Calculated properties

Sn2CaSrAs2 [P4mm, no. 99], 119Sn nuclear gamma resonance (NGR) spectrum by r2SCAN+rVV10 => mean isomer shift against CaSnO3 or SnO2 2.34 mm/s
Sn3RhLa2 [Cm, no. 8], 119Sn nuclear gamma resonance (NGR) spectrum by r²SCAN => mean isomer shift against CaSnO3 or SnO2 2.04 mm/s
Sn4NiCoLa2 [Amm2, no. 38], 119Sn nuclear gamma resonance (NGR) spectrum by r²SCAN => mean isomer shift against CaSnO3 or SnO2 1.82 mm/s
Sn9YCa2 [P4/mmm, no. 123], 119Sn nuclear gamma resonance (NGR) spectrum by r²SCAN => mean isomer shift against CaSnO3 or SnO2 2.54 mm/s
Sn5MgBr12 [C2/m, no. 12], 119Sn nuclear gamma resonance (NGR) spectrum by r2SCAN+rVV10 => mean isomer shift against CaSnO3 or SnO2 4.27 mm/s
La2PdPt3Sn2 [P3m1], 119Sn Mössbauer spectrum by r²SCAN => mean isomer shift against CaSnO3 or SnO2 1.59 mm/s
Na8EuSn6 [P21/m], 119Sn Mössbauer spectrum by r²SCAN => mean isomer shift against CaSnO3 or SnO2 2.11 mm/s
Sn2Pd2NbY [Pmn21, no. 31], 119Sn nuclear gamma resonance (NGR) spectrum by r²SCAN => mean isomer shift against CaSnO3 or SnO2 1.62 mm/s